Calculated properties

Task: estimate the optB88-vdW//r2SCAN+rVV10 result for methoxo(methyl)bis(methylcyclopentadienyl)hafnium adsorbed on a full inhibitor layer of acetylacetone (enol) (bound by Hacac + OH* → C5H7O2* + H2O; 3.3 per nm²) on amorphous HfO2 with 6.7 OH per nm² (1.19 nm² cell) (remark: not checked against measurements; one patch of a glass that a learned potential made).
Answer: E_ads of the molecule (negative = bound) -1.01 eV